compound; symmetry; method; remark; calculated binding energy of the exciton associated with the optical gap [eV]
BaB4S7; Pmn21; the Wannier-Mott model (on r2SCAN's masses and permittivity); by the Wannier-Mott model; 0.12
Ba₂SrThTe₇; #44; the Wannier-Mott model (on r2SCAN's masses and permittivity); by the Wannier-Mott model; 0.04